cubic diamond (C), point defect Mg$_{C}$, net spin 2 μB at charge 0 and 1 μB at charge -1; HISS (remark: such values missed their lab check); relaxation energy (charge 0, from the geometry of charge -1): 0.18 eV; Huang Rhys factor (charge 0, from the geometry of charge -1): 2.3; effective phonon energy (charge 0, along the 0/-1 configuration coordinate): 80 meV; relaxation energy (charge -1, from the geometry of charge 0): 0.20 eV; Huang Rhys factor (charge -1, from the geometry of charge 0): 2.3; effective phonon energy (charge -1, along the 0/-1 configuration coordinate): 86 meV
α-Ge, point defect Rh$_{Ge}$; DD-RSH-CAM (remark: an unsure finite-size correction; unreliable, as a larger cell changes the relaxation energy greatly; this method missed its lab check on levels); relaxation energy (electron capture at charge 0): 0.29 eV
diamond cubic Si (space group Fd-3m), Li$_{i}$–Au$_{Si}$ complex, net spin 3 μB at charge +1 and 2 μB at charge 0; HSE06 (remark: the spin is unsure; such values missed their lab check); relaxation energy (charge +1, from the geometry of charge 0): 0.09 eV; Huang Rhys factor (charge +1, from the geometry of charge 0): 3.9; effective phonon energy (charge +1, along the +1/0 configuration coordinate): 24 meV; relaxation energy (charge 0, from the geometry of charge +1): 0.10 eV; Huang Rhys factor (charge 0, from the geometry of charge +1): 3.9; effective phonon energy (charge 0, along the +1/0 configuration coordinate): 25 meV
wurtzite GaN, V$_{Ga}$–Fe$_{Ga}$ complex, net spin 3 μB at charge +1 and 2 μB at charge 0; HSE06 (remark: the spin is unsure; may be a broken-symmetry spin state; such values missed their lab check); relaxation energy (charge +1, from the geometry of charge 0): 0.50 eV; Huang Rhys factor (charge +1, from the geometry of charge 0): 12; effective phonon energy (charge +1, along the +1/0 configuration coordinate): 32 meV; relaxation energy (charge 0, from the geometry of charge +1): 0.35 eV; Huang Rhys factor (charge 0, from the geometry of charge +1): 9.2; effective phonon energy (charge 0, along the +1/0 configuration coordinate): 28 meV
β-Ga2O3 (space group C2/m), Mg on Ga's site next to a vacancy of Ga, on the Ga site with 4 O neighbours at a mean 1.84 Å and the Ga site with 4 O neighbours at a mean 1.84 Å, net spin 1 μB at charge +1 and 2 μB at charge 0, in a metastable form at charge 0; DD-r²SCAN (remark: the same atoms are lower as another defect; one charge is never the lowest (negative U); the pair isn't bound at some charges; such values missed their lab check); relaxation energy (charge +1, from the geometry of charge 0): 1.71 eV
sapphire (Al$_2$O$_3$), point defect Hg$_{Al}$, net spin 1 μB at charge +2 and 2 μB at charge +1; HISS (remark: such values missed their lab check); relaxation energy (charge +2, from the geometry of charge +1): 1.07 eV; Huang Rhys factor (charge +2, from the geometry of charge +1): 17; effective phonon energy (charge +2, along the +2/+1 configuration coordinate): 49 meV; relaxation energy (charge +1, from the geometry of charge +2): 1.32 eV; Huang Rhys factor (charge +1, from the geometry of charge +2): 22; effective phonon energy (charge +1, along the +2/+1 configuration coordinate): 49 meV
HfSiO$_4$ (space group I4$_1$/amd), point defect N$_{O}$, net spin 1 μB at charge +2 and 0 μB at charge +1, in a metastable form at charge +2; DD-r²SCAN (remark: one charge is never the lowest (negative U); the same atoms are lower as another defect; the spin is unsure; such values missed their lab check); relaxation energy (charge +2, from the geometry of charge +1): 1.48 eV; Huang Rhys factor (charge +2, from the geometry of charge +1): 34; effective phonon energy (charge +2, along the +2/+1 configuration coordinate): 38 meV; relaxation energy (charge +1, from the geometry of charge +2): 1.56 eV; Huang Rhys factor (charge +1, from the geometry of charge +2): 34; effective phonon energy (charge +1, along the +2/+1 configuration coordinate): 41 meV
wurtzite ZnO (space group P63mc), C on O's site, net spin 3 μB at charge +1 and 2 μB at charge 0; DD-r²SCAN (remark: one charge is never the lowest (negative U); such values missed their lab check); relaxation energy (charge +1, from the geometry of charge 0): 0.84 eV; Huang Rhys factor (charge +1, from the geometry of charge 0): 33; effective phonon energy (charge +1, along the +1/0 configuration coordinate): 21 meV; relaxation energy (charge 0, from the geometry of charge +1): 0.94 eV; Huang Rhys factor (charge 0, from the geometry of charge +1): 33; effective phonon energy (charge 0, along the +1/0 configuration coordinate): 24 meV
quartz (SiO$_2$) (space group P3$_2$21), Zr$_{Si}$–Zr$_{Si}$ complex, net spin 1 μB at charge +1 and 0 μB at charge 0; HISS (remark: it has rearranged away from the named sites; the pair isn't bound at some charges; from an extrapolated curve; such values missed their lab check); relaxation energy (charge +1, from the geometry of charge 0): 2.16 eV
CaF$_2$ (space group Fm-3m), point defect V$_{Ca}$, net spin 1 μB at charge +1 and 0 μB at charge 0; HISS (remark: from an extrapolated curve; such values missed their lab check); relaxation energy (charge +1, from the geometry of charge 0): 2.21 eV
monoclinic HfO2 (space group P21/c), C on O's site next to Si on Hf's site, on the O site with 4 Hf neighbours at a mean 2.20 Å, net spin 1 μB at charge -1 and 0 μB at charge -2; r2SCAN (remark: one charge is never the lowest (negative U); such values missed their lab check); relaxation energy (charge -1, from the geometry of charge -2): 1.01 eV; Huang Rhys factor (charge -1, from the geometry of charge -2): 27; effective phonon energy (charge -1, along the -1/-2 configuration coordinate): 31 meV; relaxation energy (charge -2, from the geometry of charge -1): 1.02 eV; Huang Rhys factor (charge -2, from the geometry of charge -1): 27; effective phonon energy (charge -2, along the -1/-2 configuration coordinate): 32 meV
β-Si$_3$N$_4$, Si$_{N}$–Mg$_{Si}$ complex, on the N site with 3 Si neighbours at a mean 1.74 Å, net spin 1 μB at charge -2 and 0 μB at charge -3; DD-r²SCAN (remark: the pair isn't bound at some charges; such values missed their lab check); relaxation energy (charge -2, from the geometry of charge -3): 1.22 eV; Huang Rhys factor (charge -2, from the geometry of charge -3): 29; effective phonon energy (charge -2, along the -2/-3 configuration coordinate): 37 meV; relaxation energy (charge -3, from the geometry of charge -2): 1.15 eV; Huang Rhys factor (charge -3, from the geometry of charge -2): 24; effective phonon energy (charge -3, along the -2/-3 configuration coordinate): 42 meV
rutile TiO2 (space group P42/mnm), Mn on Ti's site, net spin 4 μB at charge -1 and 5 μB at charge -2; DD-r²SCAN (remark: depends on the cell's size; such values missed their lab check); relaxation energy (charge -1, from the geometry of charge -2): 1.22 eV; Huang Rhys factor (charge -1, from the geometry of charge -2): 26; effective phonon energy (charge -1, along the -1/-2 configuration coordinate): 42 meV; effective phonon energy (charge -2, along the -1/-2 configuration coordinate): 38 meV
cubic Y$_2$O$_3$ (space group Ia-3), point defect Sn$_{Y}$, on the Y site with 6 O neighbours at a mean 2.28 Å, net spin 1 μB at charge 0 and 0 μB at charge -1; HSE06 (remark: one charge is never the lowest (negative U); such values missed their lab check); relaxation energy (charge 0, from the geometry of charge -1): 1.39 eV; Huang Rhys factor (charge 0, from the geometry of charge -1): 36; effective phonon energy (charge 0, along the 0/-1 configuration coordinate): 34 meV; relaxation energy (charge -1, from the geometry of charge 0): 1.37 eV; Huang Rhys factor (charge -1, from the geometry of charge 0): 36; effective phonon energy (charge -1, along the 0/-1 configuration coordinate): 33 meV
rutile SnO2 (space group P42/mnm), Mn on Sn's site, net spin 4 μB at charge +1 and 3 μB at charge 0; HISS (remark: such values missed their lab check); relaxation energy (charge +1, from the geometry of charge 0): 1.24 eV; Huang Rhys factor (charge +1, from the geometry of charge 0): 36; effective phonon energy (charge +1, along the +1/0 configuration coordinate): 29 meV; relaxation energy (charge 0, from the geometry of charge +1): 1.32 eV; Huang Rhys factor (charge 0, from the geometry of charge +1): 36; effective phonon energy (charge 0, along the +1/0 configuration coordinate): 32 meV
Cu2O (space group Pn-3m), Mg on Cu's site, net spin 1 μB at charge 0 and 0 μB at charge -1, in a metastable form at charge -1; HISS (remark: it has rearranged away from the named sites; from an extrapolated curve; such values missed their lab check); relaxation energy (charge -1, from the geometry of charge 0): 0.70 eV
4H-SiC (space group P6$_3$mc), Cl$_{C}$–As$_{Si}$ complex, on the hexagonal site of Si and the quasi-cubic site of C, net spin 0 μB at charge +2 and 1 μB at charge +1, in a metastable form at charge +1; r2SCAN (remark: such values missed their lab check); relaxation energy (charge +2, from the geometry of charge +1): 0.66 eV; Huang Rhys factor (charge +2, from the geometry of charge +1): 13; effective phonon energy (charge +2, along the +2/+1 configuration coordinate): 48 meV; relaxation energy (charge +1, from the geometry of charge +2): 0.36 eV; Huang Rhys factor (charge +1, from the geometry of charge +2): 7.5; effective phonon energy (charge +1, along the +2/+1 configuration coordinate): 40 meV
bixbyite In2O3 (space group Ia-3), N on O's site next to interstitial H, net spin 1 μB at charge +1 and 0 μB at charge 0, in a metastable form at charge 0; HSE06 (remark: one charge is never the lowest (negative U); such values missed their lab check); relaxation energy (charge +1, from the geometry of charge 0): 0.95 eV; Huang Rhys factor (charge +1, from the geometry of charge 0): 29; effective phonon energy (charge +1, along the +1/0 configuration coordinate): 28 meV; relaxation energy (charge 0, from the geometry of charge +1): 1.14 eV; Huang Rhys factor (charge 0, from the geometry of charge +1): 29; effective phonon energy (charge 0, along the +1/0 configuration coordinate): 36 meV
tetragonal SrTiO3 (space group I4/mcm), Hg on Ti's site, net spin 0 μB at charge +2 and 1 μB at charge +1; HSE06 (remark: one charge is never the lowest (negative U); depends on the cell's size; may include a distortion of the host itself; such values missed their lab check); relaxation energy (charge +2, from the geometry of charge +1): 1.09 eV; Huang Rhys factor (charge +2, from the geometry of charge +1): 21; effective phonon energy (charge +2, along the +2/+1 configuration coordinate): 45 meV; relaxation energy (charge +1, from the geometry of charge +2): 1.27 eV; Huang Rhys factor (charge +1, from the geometry of charge +2): 23; effective phonon energy (charge +1, along the +2/+1 configuration coordinate): 49 meV
zinc-blende AlSb, point defect C$_{Al}$; HSE06 (remark: unreliable, as a larger cell changes the relaxation energy greatly; this method missed its lab check on levels); relaxation energy (electron capture at charge +1): 0.11 eV
1T-HfS$_2$, point defect Pt$_{Hf}$; DD-RSH-CAM (remark: unreliable, as a larger cell changes the relaxation energy greatly); relaxation energy (hole capture at charge -1): 0.92 eV; mean phonon energy (hole capture at charge -1): 25 meV
wurtzite AlN (space group P63mc), Au on Al's site, net spin 3 μB at charge +1 and 2 μB at charge 0; r2SCAN (remark: such values missed their lab check); relaxation energy (charge +1, from the geometry of charge 0): 0.49 eV; Huang Rhys factor (charge +1, from the geometry of charge 0): 14; effective phonon energy (charge +1, along the +1/0 configuration coordinate): 24 meV; relaxation energy (charge 0, from the geometry of charge +1): 0.50 eV; Huang Rhys factor (charge 0, from the geometry of charge +1): 14; effective phonon energy (charge 0, along the +1/0 configuration coordinate): 25 meV
cubic GaP, point defect Ta$_{Ga}$, net spin 2 μB at charge 0 and 1 μB at charge -1; DD-r²SCAN (remark: the spin is unsure; such values missed their lab check); relaxation energy (charge 0, from the geometry of charge -1): 0.08 eV; Huang Rhys factor (charge 0, from the geometry of charge -1): 3.0; effective phonon energy (charge 0, along the 0/-1 configuration coordinate): 23 meV; relaxation energy (charge -1, from the geometry of charge 0): 0.08 eV; Huang Rhys factor (charge -1, from the geometry of charge 0): 2.9; effective phonon energy (charge -1, along the 0/-1 configuration coordinate): 23 meV
zinc-blende GaAs (space group F-43m), V$_{As}$–Sn$_{Ga}$ complex, net spin 1 μB at charge +1 and 0 μB at charge 0, in a metastable form at charge +1; r2SCAN (remark: one charge is never the lowest (negative U); from an extrapolated curve; such values missed their lab check); relaxation energy (charge +1, from the geometry of charge 0): 0.37 eV
HfZrO4 (space group Pc), C on O's site, on the O site with 2 Hf + 2 Zr neighbours at a mean 2.19 Å, and after taking an electron on the O site with 2 Hf + 2 Zr neighbours at a mean 2.19 Å, net spin 0 μB at charge +4 and 1 μB at charge +3, in a metastable form at charge +3; r2SCAN (remark: it has rearranged away from the named sites; such values missed their lab check); relaxation energy (charge +4, from the geometry of charge +3): 1.22 eV; Huang Rhys factor (charge +4, from the geometry of charge +3): 48; effective phonon energy (charge +4, along the +4/+3 configuration coordinate): 21 meV; effective phonon energy (charge +3, along the +4/+3 configuration coordinate): 20 meV
ordered GeSe$_{0.25}$S$_{0.75}$ (space group P-1), point defect Ta$_{i}$, an ordered alloy; r²SCAN+rVV10 with HSE06 band edges (remark: a lower state may be missing; a charge may not be stable; unreliable, as a larger cell changes the relaxation energy greatly); relaxation energy (electron capture at charge +2): 0.08 eV
α-quartz GeO2 (space group P3121), N on O's site, net spin 2 μB at charge +1 and 1 μB at charge 0; DD-r²SCAN (remark: the same atoms are lower as another defect; such values missed their lab check); relaxation energy (charge +1, from the geometry of charge 0): 1.57 eV; Huang Rhys factor (charge +1, from the geometry of charge 0): 53; effective phonon energy (charge +1, along the +1/0 configuration coordinate): 25 meV; relaxation energy (charge 0, from the geometry of charge +1): 1.82 eV; Huang Rhys factor (charge 0, from the geometry of charge +1): 57; effective phonon energy (charge 0, along the +1/0 configuration coordinate): 28 meV
MgO (space group Fm-3m), point defect Pt$_{Mg}$, net spin 0 μB at charge +2 and 1 μB at charge +1; HSE06 (remark: such values missed their lab check); relaxation energy (charge +2, from the geometry of charge +1): 1.72 eV; Huang Rhys factor (charge +2, from the geometry of charge +1): 23; effective phonon energy (charge +2, along the +2/+1 configuration coordinate): 70 meV; relaxation energy (charge +1, from the geometry of charge +2): 1.79 eV; Huang Rhys factor (charge +1, from the geometry of charge +2): 26; effective phonon energy (charge +1, along the +2/+1 configuration coordinate): 64 meV
ZnGaInO$_4$ (space group P2/m), V$_{Ga}$–Zn$_{Ga}$ complex, with its cations ordered, net spin 2 μB at charge 0 and 1 μB at charge -1; DD-r²SCAN (remark: such values missed their lab check); relaxation energy (charge 0, from the geometry of charge -1): 1.54 eV; relaxation energy (charge -1, from the geometry of charge 0): 1.83 eV
tungstenite (WS$_2$) (space group P6$_3$/mmc), point defect V$_{S}$, net spin 0 μB at charge 0 and 1 μB at charge -1; DD-r²SCAN (remark: such values missed their lab check); relaxation energy (charge 0, from the geometry of charge -1): 0.10 eV; Huang Rhys factor (charge 0, from the geometry of charge -1): 5.9; effective phonon energy (charge 0, along the 0/-1 configuration coordinate): 17 meV; relaxation energy (charge -1, from the geometry of charge 0): 0.10 eV; Huang Rhys factor (charge -1, from the geometry of charge 0): 6.0; effective phonon energy (charge -1, along the 0/-1 configuration coordinate): 17 meV
monoclinic ZrO$_2$, point defect C$_{O}$, on the O site with 4 Zr neighbours at a mean 2.21 Å, net spin 1 μB at charge -1 and 0 μB at charge -2; HSE06 (remark: one charge is never the lowest (negative U); such values missed their lab check); relaxation energy (charge -1, from the geometry of charge -2): 0.92 eV; Huang Rhys factor (charge -1, from the geometry of charge -2): 20; effective phonon energy (charge -1, along the -1/-2 configuration coordinate): 39 meV; relaxation energy (charge -2, from the geometry of charge -1): 0.94 eV; Huang Rhys factor (charge -2, from the geometry of charge -1): 20; effective phonon energy (charge -2, along the -1/-2 configuration coordinate): 40 meV